[ωB97M-V/C-PCM//B3LYP-D4 with no outer waters and a literature proton hydration energy] acid dissociation [SbCl₂(OH)(H₂O)] ⇌ [SbCl₂(OH)₂]⁻ + H⁺ in water (remark: the same calculation in ωB97M-V/SMD missed its lab check): pKa (25 °C) = -2.2
[LC-ωPBE-D3(BJ)/SMD//B3LYP-D4 with no outer waters and a literature proton hydration energy] the aqueous equilibrium [CuF2(H2O)4] ⇌ [CuF2(OH)(H2O)]⁻ + 2 H2O + H⁺ (remark: the same calculation in ωB97M-V/SMD missed its lab check; the method's mean absolute error on like measurements is 4.1 log units): pKa (25 °C) = 8.4